Simulation summary

| Compound | Space group | System | Theory | Remark | Result |
|---|---|---|---|---|---|
| monoclinic HfO2 | - | vacancy–Nb complex (V_O–Nb_Hf), charge +2, spin 1/2, on the O site with 3 Hf at a mean 2.08 Å, about C1 symmetry, nucleus: Nb with 6 O at 1.92 to 2.24 Å, part of the defect and with the most spin | PBEsol on HSE06 geometries | not checked against measurements | ⁹³Nb quadrupolar coupling constant (CQ) 78.2 MHz |
| the gas-phase protolysis WCl6 + PH3 → W(PH2)Cl5 + HCl | - | - | ωB97X-D3(BJ) | - | reaction entropy change ΔS at 298 K and a pressure of 1 bar 15.0 J/(mol K); zero-point energy correction to the reaction enthalpy 0.3 kJ mol⁻¹ |
| CH3CH2I(ads) → CH3CHI(ads) + H(ads) on Rh(111) at a F precoverage of 9.9 nm⁻² | - | slab cell with a surface area of 1.01 nm² | RPBE//rev-vdW-DF2 | any barrier to entering the layer is left out | ETS − E(gas-phase reactant) 0.73 eV |
| Ir(C2H4)2(acac) adsorbed on Ir(111) precovered with 15.5 Zn per nm² | - | 1.61 nm² cell, acac: acetylacetonate | rev-vdW-DF2 | this method missed its lab check on clean surfaces | surface binding energy of the adsorbate, Eb (negative if bound) -0.83 eV |
| amorphous In-Ga-Zn oxide (In:Ga:Zn = 3:1:1) | - | O atom (bonded to 3 In at 2.06 to 2.16 Å), defect-free, quenched sample 6 | r2SCAN | such values missed their lab check; a learned potential made the glass; the sign means little, as η is near 1 | ¹⁷O quadrupole coupling C_Q (eQV_zz/h) 4.10 MHz; quadrupolar asymmetry parameter ηQ 0.94 |
| BiSbTe3 | P2/m | Mn on Bi's site, an ordered alloy | DD-RSH-CAM | a further charge may be stable; this method missed its lab check | maximum stable charge state 0.00 e; lowest charge state that is stable -1 e |
| reaction AlH2(EtCp)* → AlH2* + (EtCp)* on Al-terminated NiAl(100) | - | - | harmonic transition-state theory on r2SCAN+rVV10//rev-vdW-DF2 | the same calculation in rev-vdW-DF2 missed its lab check on barriers; the barrier may be far too high, as the top wasn't joined to the reactant; no saddle, as the path falls straight to the products | log10 kb (s⁻¹ per site, unit coverages) at 300 °C 4.7; log₁₀ of the surface reaction probability per collision from the gas phase at 300 °C 0.0 |
| diamond-cubic Ge | Fd-3m | N on Ge's site next to interstitial F, at the measured lattice, charge 0, C1 but nearly Cs symmetry, local vibrational mode: the highest of 4, mainly a stretch of Ge-F | PBEsol | the structure may be metastable in r2SCAN | harmonic vibrational frequency (64-site supercell, single k-point) 590 1/cm |
| Si2N2O glass | - | reaction Si-O + H2S → Si-SH + H-O of one molecule with one Si-O bond, transition state of attack on Si bonded to 1 O and 3 N at one representative 1.61 Å bond, displacing O bonded to 2 Si at 163° to that bond | r2SCAN+rVV10 | a learned potential made the glass; other bonds change too; the highest of 2 saddles; a higher saddle may lie on the way | partial-Hessian imaginary frequency (remaining host atoms fixed) 30 1/cm; Si–O distance (attacked atom to leaving atom) 2.71 Å; internuclear distance r between the attacked silicon and the sulfur of the attacking molecule 2.15 Å; r(S_mol···H_transferred) 3.53 Å; O···H distance (leaving atom to transferred atom) 0.97 Å |
| bare silicon (001) surface with a 2×1 reconstruction | - | band of the bend of SiH bonded to three Si (2 modes per cell) at the reacting site after the step Ge2H6(g) → Ge2H5* + H* (at neighbouring atoms of two dimers in one row (bare Si and bare Si)), 2.4 nm² per periodic cell | r2SCAN+rVV10 | not checked against measurements; the product may have lower forms | IR band intensity per simulation cell (electric field along the surface normal) 0.1 km/mol |
| bare MgO(100) | - | Cl atom (in Cl3Ti; bonded to Ti; Cl-Ti 2.21 Å) of the adsorbed product of the step TiCl4 → TiCl3* + Cl*, coverage 0.71 per nm² | HSE06 ΔSCF on r2SCAN+rVV10 geometries | its lab check passed, but had no case like this; the product may have lower forms | Cl 2p3/2 binding energy (referenced to the vacuum level of the adsorbate-free surface, calibrated to one measured line) 203.31 eV |
| (111)-oriented OSr surface | Fm-3m | asymmetric Sr/O-terminated (1×1) slab, 17.9 Å thick, cut across a 1.49 Å interlayer gap and relaxed | r2SCAN | may depend on the slab's thickness; on a k-mesh that may miss the band edges | computed band gap Eg of the slab (surface states included) 0.00 eV |
| a Si vacancy near the interface of HfO2/SiO2 on Si(110) | - | 0.6 Å into the Si from interface 4, the lower (110) face of Si against SiO2, at a site bonded to 1 O + 3 Si | r2SCAN | one site in one model; one charge is only metastable; the defect moves or rebonds away from this site; includes a wider rearrangement of the stack; the same calculation in HSE06 missed its lab check | ε(0/-1) − E_VBM, Si 1.41 eV |
| wurtzite GaN | - | F–P complex (F_i–P_N), charge +1, Cs symmetry, local vibrational mode: the highest of 4, shared by the defect's F and P | r2SCAN | may lie within the host's longitudinal optical band | harmonic wavenumber ν̃ 775 1/cm |
| CMo | P-6m2 | manganese impurity atoms dissolved, Δμi ≤ 0 and vacancy E_f ≥ 0 as the only bounds on the rich limits, no limits from other compounds | RPBE on r2SCAN geometries | not checked against measurements | activation energy for interstitial diffusion at equilibrium under Mo-rich conditions, referenced to the most stable site 6.16 eV; activation energy for interstitial diffusion at equilibrium under C-rich conditions, referenced to the most stable site 6.53 eV |
| amorphous 1:3:6 indium-gallium-zinc oxide | - | Zn atom (bonded to 4 O; 2.85 Å from the defect) at an O vacancy holding one H (charge +1; as H on metal; the missing O was bonded to 1 In, 1 Ga and 2 Zn; nearest metals Zn at 1.9 Å, Zn at 2.0 Å, Ga at 2.4 Å, In at 2.4 Å and Zn at 2.9 Å) | r2SCAN | not checked against measurements; a learned potential made the glass; without the cell's charged background, about 0.2 eV higher per unit of positive charge; with the core hole its sign may differ | Zn 1s binding energy shift without final-state effects, relative to the Zn average in the defect-free film 0.40 eV; initial-state Zn 1s core-level binding energy shift relative to the same atom in the defect-free structure 0.08 eV |